DFT results

Q: What does r2SCAN give for the hexagonal LaCl3 (0001) surface (space group P63/m, #176) (slab thickness = 6.6 Å)?
A: The electron affinity is 3.14 eV.